Simulation summary

According to r2SCAN, V_O near the nitrided SiO2/polar-face 4H-SiC interface (depth 2.3 Å in a-SiO2 from interface 2, C-face 4H-SiC(000-1)/nitrided SiO2, site bound to 2 Si) (remark: one site in one model; shallow levels aren't counted) has a stable charge state q at EF = EV (4H-SiC) of 2 e and a q at EF = E_CBM (4H-SiC) of 0.00 e.